Relaxed structures from a DFT study of these cases:
- the Ru-C pair (Ru on Cu's site and interstitial C) in CuAl2 (I4/mcm); θ phase structure, 96-site supercell
- Ru on Cu's site in CuAl2 (I4/mcm); θ phase structure, 96-site supercell
- interstitial C in CuAl2 (I4/mcm); θ phase structure, 96-site supercell

They can include metastable forms, forms that only their symmetry keeps from distorting, and reference structures, such as a clean host or a free molecule. Many lattices were held, and may come from another functional. Learned potentials proposed many of the starting structures, and made any amorphous part.

A supercell with Ru in place of Al (63 Al, 32 Cu and 1 Ru atoms), relaxed in r2SCAN:
96
Lattice="0 -11.9845 0 11.9845 0 0 -5.9923 -5.9923 9.5887" pbc="T T T"
Al 3.948 -11.032 0
Al 9.956 -11.026 0
Al 0.943 -9.941 0
Al 6.943 -9.947 0
Al 5.033 -8.038 0
Al 10.991 -7.994 0
Al 2.089 -6.957 0
Al 7.984 -6.996 0
Ru 9.715 -5.266 0
Al 3.955 -5.025 0
Al 0.941 -3.976 0
Al 6.987 -3.99 0
Al 5.04 -2.054 0
Al 11.005 -2.055 0
Al 2.045 -0.951 0
Al 8.023 -0.907 0
Cu 0.007 -11.995 1.203
Cu 5.98 -11.988 1.199
Cu 2.992 -9.001 1.199
Cu 8.983 -9.013 1.203
Cu 0.063 -6.032 1.191
Cu 5.968 -5.998 1.203
Cu 2.986 -2.989 1.203
Cu 8.949 -2.933 1.191
Al -1.063 -4.059 2.225
Al 9.976 -6.911 2.343
Al 8.069 -5.005 2.343
Al 3.948 -12.936 2.405
Al 9.945 -12.936 2.415
Al 2.045 -11.033 2.405
Al 8.036 -11.032 2.4
Al -0.951 -9.954 2.4
Al 5.036 -9.945 2.385
Al 6.923 -8.058 2.396
Al 0.965 -8.039 2.408
Al 3.949 -6.945 2.4
Al 2.045 -5.036 2.415
Al 5.027 -3.947 2.4
Al 0.887 -2.109 2.403
Al 6.942 -2.032 2.408
Cu 0.015 -11.997 3.607
Cu 5.993 -11.974 3.595
Cu 3.007 -8.988 3.595
Cu 9.003 -8.96 3.582
Cu 0.014 -5.991 3.596
Cu 6.021 -5.978 3.582
Cu 2.984 -2.981 3.607
Cu 8.99 -2.982 3.596
Al -0.95 -14.023 4.801
Al 5.052 -14.02 4.789
Al 2.061 -12.92 4.803
Al 8.047 -12.926 4.794
Al -2.033 -11.021 4.794
Al 3.99 -10.99 4.831
Al 0.961 -9.929 4.789
Al 6.95 -9.938 4.787
Al -0.941 -8.028 4.8
Al 5.042 -8.031 4.787
Al 2.055 -6.933 4.794
Al 8.053 -6.928 4.786
Al -2.002 -4.998 4.758
Al 3.96 -5.029 4.794
Al 0.958 -3.946 4.801
Al 6.953 -3.937 4.8
Cu -2.985 -14.98 5.994
Cu 3.01 -14.952 6.006
Cu 0.029 -11.97 6.006
Cu 6.006 -11.983 5.992
Cu -3.008 -8.973 5.981
Cu 2.998 -8.974 5.992
Cu 0.001 -5.981 5.994
Cu 6.008 -6.004 5.981
Al -0.956 -15.937 7.204
Al 5.041 -15.946 7.188
Al 0.93 -14.05 7.193
Al 6.957 -14.031 7.181
Al -2.044 -12.937 7.188
Al 3.983 -12.903 7.245
Al -3.947 -11.028 7.174
Al 2.077 -10.997 7.245
Al -0.965 -9.939 7.188
Al 6.879 -8.101 7.186
Al 0.95 -8.024 7.181
Al -2.044 -6.944 7.184
Al 3.952 -6.943 7.174
Al -3.948 -5.04 7.184
Al 2.043 -5.04 7.188
Al 4.929 -10.052 7.364
Cu -3 -14.993 8.389
Cu 2.991 -15.005 8.385
Cu -0.024 -11.99 8.385
Cu 6.055 -12.024 8.398
Cu -3.006 -8.982 8.385
Cu 2.957 -8.925 8.398
Cu -0.013 -5.996 8.389
Cu 5.999 -6.002 8.385

A supercell with Ru in place of Cu (64 Al, 31 Cu and 1 Ru atoms), relaxed in r2SCAN:
96
Lattice="0 -11.9845 0 11.9845 0 0 -5.9923 -5.9923 9.5887" pbc="T T T"
Al 3.952 -11.024 0.008
Al 0.96 -9.944 0.008
Al 5.032 -8.033 0.008
Al 2.041 -6.952 0.008
Al 9.922 -5.024 0
Al 6.961 -3.93 0
Al 11.016 -2.062 0
Al 8.055 -0.968 0
Cu 0.011 -11.974 1.199
Cu 5.982 -11.974 1.199
Cu 2.996 -8.988 1.199
Cu 8.988 -8.988 1.199
Cu 0.011 -6.003 1.199
Cu 5.982 -6.003 1.199
Cu 2.996 -2.996 1.199
Ru 8.988 -2.996 1.199
Al 9.922 -12.953 2.397
Al 3.95 -12.934 2.401
Al 2.041 -11.024 2.389
Al 8.025 -11.014 2.406
Al -0.949 -9.942 2.401
Al 5.032 -9.944 2.389
Al 0.96 -8.033 2.389
Al 6.942 -8.035 2.401
Al 3.952 -6.952 2.389
Al 9.952 -6.963 2.406
Al 2.043 -5.043 2.401
Al 8.055 -5.024 2.397
Al 5.022 -3.959 2.406
Al -0.968 -3.93 2.397
Al 6.961 -2.062 2.397
Al 0.971 -2.033 2.406
Cu -0.016 -12 3.59
Cu 6.007 -12.001 3.59
Cu 2.996 -8.988 3.58
Cu 8.988 -8.988 3.6
Cu -0.015 -5.976 3.59
Cu 6.008 -5.977 3.59
Cu 2.996 -2.996 3.6
Cu 8.988 -2.996 3.709
Al 5.041 -14.03 4.784
Al 2.04 -12.929 4.802
Al -2.046 -11.033 4.784
Al 3.949 -11.044 4.751
Al 0.941 -9.942 4.751
Al 6.937 -9.945 4.802
Al -0.945 -8.032 4.802
Al 5.052 -8.035 4.751
Al 2.043 -6.933 4.751
Al 8.038 -6.944 4.784
Al 3.953 -5.048 4.802
Al 0.952 -3.947 4.784
Al -0.946 -14.015 4.85
Al 8.023 -12.931 4.85
Al -2.031 -5.046 4.85
Al 6.939 -3.962 4.85
Cu 2.996 -8.988 5.944
Cu -2.996 -14.981 6.042
Cu 2.996 -14.981 5.993
Cu -0.013 -11.971 5.993
Cu 5.979 -11.998 5.993
Cu -2.996 -8.988 5.993
Cu 0.013 -5.979 5.993
Cu 6.006 -6.006 5.993
Al 2.031 -11.038 7.135
Al 5.046 -9.954 7.135
Al 0.946 -8.023 7.135
Al 3.962 -6.939 7.135
Al -0.941 -15.934 7.235
Al 5.048 -15.937 7.184
Al 0.945 -14.024 7.184
Al 6.933 -14.027 7.235
Al -2.043 -12.925 7.235
Al 3.947 -12.936 7.202
Al -3.953 -11.04 7.184
Al -0.952 -9.939 7.202
Al 6.944 -8.038 7.202
Al -2.04 -6.937 7.184
Al -3.949 -5.052 7.235
Al 2.046 -5.041 7.202
Cu 2.996 -8.988 8.277
Cu -2.996 -14.981 8.406
Cu 2.996 -14.981 8.385
Cu 0.015 -11.969 8.396
Cu 5.976 -11.969 8.396
Cu -2.996 -8.988 8.385
Cu 0.016 -6.007 8.396
Cu 5.977 -6.008 8.396
Al 3.959 -17.006 9.58
Al 0.949 -15.934 9.584
Al 5.043 -14.027 9.584
Al 2.033 -12.955 9.58
Al -2.043 -11.035 9.584
Al -5.022 -9.952 9.58
Al -0.971 -8.025 9.58
Al -3.95 -6.942 9.584

A supercell with Ru in place of Cu and interstitial C (64 Al, 1 C, 31 Cu and 1 Ru atoms), relaxed in r2SCAN:
97
Lattice="0 -11.9845 0 11.9845 0 0 -5.9923 -5.9923 9.5887" pbc="T T T"
Al 3.945 -11.027 0.02
Al 0.932 -9.957 0.004
Al 1.994 -6.968 0.017
Al 9.9 -5.002 0.006
Al 0.949 -3.921 0.007
Al 10.945 -2.081 0.03
Al 5.097 -2.033 0.013
Al 2.038 -0.949 0.007
Cu -0.016 -11.996 1.193
Cu 5.967 -11.899 1.219
Cu 2.965 -8.988 1.199
Cu 8.989 -8.988 1.199
Cu 5.967 -6.078 1.178
Cu -0.016 -5.98 1.205
Cu 3.025 -2.996 1.199
C 6.436 -2.996 1.199
Ru 8.822 -2.996 1.199
Al 9.9 -12.975 2.391
Al 3.903 -12.867 2.41
Al 1.994 -11.009 2.381
Al 8.027 -10.997 2.414
Al -0.954 -9.95 2.398
Al 5.013 -9.896 2.4
Al 0.932 -8.02 2.393
Al 6.958 -8.041 2.417
Al 9.966 -6.98 2.413
Al 3.945 -6.95 2.377
Al 8.081 -5.086 2.446
Al 2.038 -5.043 2.39
Al 5.097 -3.959 2.384
Al -1.04 -3.911 2.367
Al 0.949 -2.071 2.391
Al 7.073 -1.832 2.624
Cu -0.03 -12.017 3.573
Cu 5.977 -11.934 3.626
Cu 2.97 -8.975 3.568
Cu 8.996 -8.99 3.606
Cu -0.021 -5.954 3.587
Cu 6.013 -5.965 3.582
Cu 3.046 -2.998 3.577
Cu 8.981 -2.997 3.732
Al 0.931 -9.949 4.744
Al 5.049 -8.025 4.741
Al 2.038 -6.921 4.744
Al -0.939 -14.043 4.84
Al 5.049 -14.008 4.817
Al 2.035 -12.957 4.768
Al -2.031 -11.018 4.774
Al 3.935 -11.028 4.758
Al 6.943 -9.916 4.822
Al -0.955 -8.013 4.802
Al 8.039 -6.949 4.796
Al 3.961 -5.055 4.793
Al 0.975 -3.945 4.779
Al -2.037 -5.045 4.856
Al 6.935 -3.959 4.881
Al 8.076 -12.875 4.969
Cu 3.002 -8.98 5.92
Cu 3.011 -14.986 5.984
Cu -0.011 -11.995 5.966
Cu 5.981 -11.975 6.02
Cu -2.981 -8.983 6.002
Cu 0.012 -5.971 5.989
Cu 6.004 -6.013 5.997
Cu -2.991 -14.989 6.066
Al 2.084 -11.095 7.017
Al 5.054 -9.926 7.146
Al 0.943 -8.025 7.105
Al 3.955 -6.939 7.13
Al 5.037 -15.956 7.184
Al -0.943 -15.944 7.245
Al 0.951 -14.053 7.163
Al 6.924 -14.02 7.241
Al 3.962 -12.951 7.212
Al -2.057 -12.941 7.228
Al -3.957 -11.012 7.218
Al -0.943 -9.962 7.169
Al 6.968 -8.039 7.207
Al -2.031 -6.93 7.193
Al -3.954 -5.063 7.241
Al 2.046 -5.036 7.19
Cu 2.989 -8.987 8.254
Cu -3.023 -14.994 8.418
Cu 3.003 -14.979 8.38
Cu -0.015 -12.035 8.36
Cu 5.962 -11.952 8.413
Cu -2.946 -8.986 8.409
Cu 0.021 -6.02 8.404
Cu 5.971 -6.03 8.399
Al 1.08 -10.153 9.361
Al 2.089 -6.899 9.54
Al 3.974 -16.989 9.573
Al 0.966 -15.928 9.569
Al -0.979 -14.073 9.586
Al 5.039 -14.019 9.588
Al 2.035 -12.972 9.572
Al -2.089 -11.102 9.576

A supercell with Ru in place of Cu and interstitial C (64 Al, 1 C, 31 Cu and 1 Ru atoms), relaxed in r2SCAN:
97
Lattice="0 -11.9845 0 11.9845 0 0 -5.9923 -5.9923 9.5887" pbc="T T T"
Al 3.944 -11.029 0.011
Al 0.956 -9.946 0.008
Al 6.961 -9.95 0.002
Al 5.03 -8.033 0.001
Al 11.048 -8.022 0.007
Al 2.036 -6.955 0.005
Al 8.033 -6.955 0
Cu -0.001 -11.975 1.191
Cu 5.967 -11.963 1.199
Cu 2.998 -8.998 1.199
Cu 8.994 -8.971 1.203
Cu 0.017 -5.983 1.2
Cu 5.986 -6.016 1.194
Cu 2.993 -3.008 1.188
Ru 8.961 -2.984 1.194
Al -1.053 -3.988 2.325
Al 1.051 -1.947 2.299
Al 3.95 -12.933 2.404
Al 9.863 -12.908 2.353
Al 2.036 -11.025 2.395
Al 8.003 -10.985 2.402
Al -0.952 -9.925 2.395
Al 5.036 -9.936 2.388
Al 0.965 -8.037 2.38
Al 6.943 -8.034 2.396
Al 3.981 -6.988 2.385
Al 9.952 -6.95 2.413
Al 2.105 -5.105 2.352
Al 8.042 -5.026 2.394
Al 5.033 -3.976 2.391
Al 6.93 -2.049 2.379
Cu -0.015 -11.969 3.586
Cu 6.004 -11.99 3.59
Cu 2.993 -8.991 3.583
Cu 8.992 -8.983 3.598
Cu -0.012 -6.007 3.595
Cu 6 -5.984 3.589
C 0.059 -3.007 3.617
Cu 3.042 -2.996 3.601
Cu 8.933 -3 3.699
Al 5.07 -14.019 4.793
Al 2.1 -12.874 4.846
Al 8.021 -12.926 4.84
Al -2.043 -11.037 4.772
Al 3.984 -11.008 4.768
Al 0.944 -9.935 4.764
Al 6.936 -9.939 4.799
Al -0.95 -8.047 4.809
Al 5.048 -8.038 4.76
Al 8.002 -6.977 4.79
Al 2.037 -6.937 4.756
Al 3.95 -5.055 4.804
Al -1.014 -13.975 4.914
Al -2.097 -5.103 4.887
Al 1.077 -4.05 4.912
Al 6.921 -3.977 4.86
Cu 2.99 -8.979 5.948
Cu -2.994 -14.988 6.038
Cu 3.02 -14.965 6.005
Cu -0.004 -11.989 5.992
Cu 5.99 -11.986 5.995
Cu -2.998 -9 5.984
Cu -0.001 -5.981 6.003
Cu 5.993 -6.013 5.993
Al 2.025 -11.03 7.15
Al 5.037 -9.955 7.146
Al 0.932 -8.028 7.145
Al 3.962 -6.941 7.134
Al -0.937 -15.93 7.243
Al 5.056 -15.936 7.187
Al 0.965 -14.025 7.215
Al 6.939 -14.026 7.231
Al 3.955 -12.922 7.212
Al -3.957 -11.035 7.173
Al -0.944 -9.947 7.193
Al 6.945 -8.04 7.197
Al -2.043 -6.944 7.185
Al -3.957 -5.049 7.233
Al -2.066 -12.907 7.263
Al 2.076 -5.063 7.267
Cu 2.986 -8.983 8.275
Cu -3 -14.983 8.409
Cu 3.019 -14.972 8.402
Cu 0.012 -11.977 8.398
Cu 5.98 -11.97 8.392
Cu -2.99 -8.995 8.367
Cu 0.007 -6.006 8.405
Cu 5.974 -6.004 8.387
Al -3.935 -6.931 9.527
Al 3.961 -17.001 9.583
Al -2.04 -11.038 9.572
Al 3.911 -11.013 9.556
Al -5.029 -9.938 9.556
Al 0.954 -9.926 9.581
Al 5.009 -8.053 9.575
Al -0.973 -8.029 9.572
Al 2.051 -6.95 9.587

A supercell with Ru in place of Cu and interstitial C (64 Al, 1 C, 31 Cu and 1 Ru atoms), relaxed in r2SCAN:
97
Lattice="0 -11.9845 0 11.9845 0 0 -5.9923 -5.9923 9.5887" pbc="T T T"
Al 3.948 -11.034 0.029
Al 6.954 -9.946 0.001
Al 5.035 -8.028 0.008
Al 2.04 -6.955 0.007
Al 3.947 -5.05 -0.001
Al 0.964 -3.966 0.004
Al 11.016 -2.052 0.001
Al 2.041 -0.963 0.029
Al 0.93 -9.916 0.051
Al 5.046 -2.068 0.054
Cu 0.011 -11.974 1.207
Cu 5.986 -11.971 1.209
Cu 2.999 -8.985 1.207
Cu 8.992 -8.991 1.19
Cu 0.012 -6.006 1.191
Cu 5.979 -6.002 1.189
Cu 2.991 -3.012 1.216
Ru 8.989 -2.974 1.178
Al 6.917 -8.062 2.345
Al 3.961 -12.947 2.407
Al 9.921 -12.947 2.395
Al 2.037 -11.021 2.39
Al 8.032 -11.014 2.406
Al -0.95 -9.951 2.397
Al 5.032 -9.947 2.403
Al 0.958 -8.031 2.387
Al 9.939 -6.952 2.384
Al 3.954 -6.944 2.387
Al 2.037 -5.05 2.409
Al 8.06 -5.008 2.366
Al 5.023 -3.958 2.404
Al -0.964 -3.916 2.352
Al 6.967 -2.053 2.389
Al 0.965 -2.043 2.42
Cu -0.012 -12.011 3.589
Cu 6.003 -11.988 3.59
Cu 3.004 -8.987 3.577
Cu 9 -8.988 3.596
Cu -0.024 -5.986 3.585
Cu 6.011 -5.968 3.579
Cu 2.989 -2.995 3.606
Cu 8.974 -2.992 3.695
Al 3.942 -11.043 4.748
Al 0.979 -9.979 4.747
Al 7.956 -7.025 4.677
Al 2.054 -6.935 4.74
Al 5.01 -13.999 4.783
Al 2.038 -12.929 4.798
Al 8.013 -12.911 4.835
Al -2.039 -11.052 4.77
Al 6.936 -9.942 4.804
Al -0.881 -8.092 4.752
Al 5.053 -8.029 4.755
Al -1.966 -4.964 4.757
Al 3.939 -5.039 4.792
Al 0.953 -3.948 4.786
Al 6.881 -3.899 4.801
Al -0.945 -14.018 4.852
Cu 2.997 -8.985 5.94
Cu 2.993 -14.979 5.995
Cu -2.995 -14.936 6.036
Cu -0.015 -11.969 5.993
Cu 5.975 -11.995 5.992
Cu -2.997 -9.033 5.997
C -3 -6.049 6.025
Cu 0.049 -5.973 5.992
Cu 5.97 -5.999 5.987
Al 2.033 -11.039 7.135
Al 5.007 -9.988 7.144
Al 0.946 -8.018 7.132
Al 3.949 -6.939 7.145
Al 5.048 -15.934 7.181
Al 0.979 -13.985 7.193
Al 6.934 -14.023 7.226
Al -2.031 -12.913 7.244
Al 3.942 -12.931 7.207
Al -3.963 -11.059 7.197
Al -0.949 -9.938 7.208
Al 2.064 -5.036 7.216
Al -0.883 -15.874 7.269
Al 6.881 -8.097 7.256
Al -1.93 -7.059 7.301
Al -4.022 -4.974 7.306
Cu 2.983 -8.987 8.27
Cu -2.988 -14.987 8.409
Cu 3.004 -14.975 8.383
Cu 0.021 -11.959 8.395
Cu 5.972 -11.976 8.395
Cu -3.01 -9.003 8.401
Cu 0.013 -5.994 8.404
Cu 5.986 -6.011 8.399
Al 3.964 -17.008 9.574
Al 5.035 -14.019 9.574
Al 2.037 -12.95 9.585
Al 3.936 -11.004 9.587
Al 0.974 -9.928 9.581
Al 2.064 -6.942 9.582
